With r2SCAN meta-GGA, we obtain for BaAg2Sn2 intermetallic (No. 139) a shortest Ag–Sn distance of 2.82 angstrom and a shortest Ba–Sn distance of 3.72 angstrom.
Calculations on MgIr4Sn6 intermetallic (No. 121) with r2SCAN meta-GGA yield a shortest Ir–Sn distance of 2.58 angstrom and a shortest Mg–Ir distance of 3.13 angstrom.
Calculations on Cs2PbCl6 (cesium lead chloride) (No. 225) with r²SCAN+rVV10 yield a shortest Pb–Cl distance of 2.54 angstrom and a shortest Cs–Cl distance of 3.66 angstrom.
Calculations on RbInGa2I8 (P-3) with r²SCAN+rVV10 yield a shortest Ga–I distance of 2.55 angstrom, a shortest In–I distance of 3.40 angstrom and a shortest Rb–I distance of 4.24 angstrom.
Calculations on La4Ir2Au (R-3m) with r²SCAN+rVV10 yield a shortest La–Ir distance of 2.84 angstrom and a shortest La–Au distance of 3.15 angstrom.
With r2SCAN meta-GGA, we obtain for CaEu2TeO6 (No. 148) a shortest Te–O distance of 1.94 angstrom, a shortest Ca–O distance of 2.29 angstrom and a shortest Eu–O distance of 2.48 angstrom.
Calculations on C16H14N2O3 (No. 2) with r²SCAN+rVV10 yield a shortest H–N distance of 1.03 angstrom, a shortest C–H distance of 1.08 angstrom, a shortest C–O distance of 1.21 angstrom, a shortest C–N distance of 1.36 angstrom and a C–C nearest-neighbor distance of 1.38 angstrom.
Calculations on La2Au4SnSb (lanthanum gold tin antimonide) (No. 164) with r2SCAN meta-GGA yield an Au–Au nearest-neighbor distance of 2.90 angstrom, a shortest Au–Sn distance of 2.92 angstrom, a shortest Au–Sb distance of 2.96 angstrom and a shortest La–Au distance of 3.08 angstrom.
With r²SCAN+rVV10, we obtain for LiBaTaS4 (lithium barium tantalum sulfide) (No. 11) a shortest Ta–S distance of 2.25 angstrom, a shortest Li–S distance of 2.56 angstrom and a shortest Ba–S distance of 3.10 angstrom.
Calculations on Sc2GaAl (Pmma) with r2SCAN meta-GGA yield a shortest Sc–Ga distance of 2.86 angstrom and a shortest Sc–Al distance of 2.91 angstrom.
Calculations on Ta3W intermetallic (No. 71) with r2SCAN meta-GGA yield a shortest Ta–W distance of 2.76 angstrom.
Calculations on Fe3Al4 (I4/mmm) with r2SCAN meta-GGA yield a Fe–Fe nearest-neighbor distance of 2.48 angstrom and a shortest Fe–Al distance of 2.49 angstrom.
With r2SCAN meta-GGA, we obtain for MgIrAl intermetallic (No. 189) a shortest Ir–Al distance of 2.47 angstrom and a shortest Mg–Ir distance of 2.73 angstrom.
Calculations on Ca2Mg5Zn2Al intermetallic (No. 127) with r2SCAN meta-GGA yield a shortest Mg–Zn distance of 2.74 angstrom, a shortest Ca–Zn distance of 2.98 angstrom and a shortest Mg–Al distance of 3.13 angstrom.
Calculations on Cs3Cu2MnBr9 (cesium copper manganese bromide) (No. 164) with r²SCAN+U+rVV10 yield a shortest Cu–Br distance of 2.58 angstrom, a shortest Mn–Br distance of 2.65 angstrom and a shortest Cs–Br distance of 3.69 angstrom.
With r2SCAN meta-GGA, we obtain for Mn4SnSb3 (manganese tin antimonide) (No. 187) a shortest Mn–Sb distance of 2.78 angstrom and a shortest Mn–Sn distance of 2.78 angstrom.
Calculations on YPuO2Te (No. 107) with r2SCAN meta-GGA yield a shortest Y–O distance of 2.25 angstrom, a shortest Pu–O distance of 2.32 angstrom and a shortest Pu–Te distance of 3.45 angstrom.
Calculations on K2BO2(OH) (No. 62) with r2SCAN meta-GGA yield a shortest H–O distance of 1.01 angstrom, a shortest B–O distance of 1.35 angstrom and a shortest K–O distance of 2.59 angstrom.
With r2SCAN meta-GGA, we obtain for Sr2Pt6BP (R-3m) a shortest Pt–B distance of 2.14 angstrom, a shortest Pt–P distance of 2.43 angstrom and a shortest Sr–Pt distance of 3.13 angstrom.
With r²SCAN+rVV10, we obtain for C17H20Br2O (No. 4) a shortest C–H distance of 1.08 angstrom, a shortest C–O distance of 1.21 angstrom, a C–C nearest-neighbor distance of 1.38 angstrom and a shortest C–Br distance of 2.01 angstrom.
With r2SCAN meta-GGA, we obtain for La5Ir2Sb (I4/mcm) a shortest La–Ir distance of 2.96 angstrom and a shortest La–Sb distance of 3.48 angstrom.
With r²SCAN+rVV10, we obtain for C26H26N2O3S (No. 1) a shortest C–H distance of 1.08 angstrom, a shortest C–N distance of 1.35 angstrom, a C–C nearest-neighbor distance of 1.36 angstrom and a shortest O–S distance of 1.46 angstrom.
With r2SCAN meta-GGA, we obtain for BaAu10In2 intermetallic (No. 69) an Au–Au nearest-neighbor distance of 2.77 angstrom, a shortest Au–In distance of 2.88 angstrom and a shortest Ba–Au distance of 3.35 angstrom.
With r²SCAN+rVV10, we obtain for CeSb3S6 (No. 11) a shortest Sb–S distance of 2.45 angstrom and a shortest Ce–S distance of 2.88 angstrom.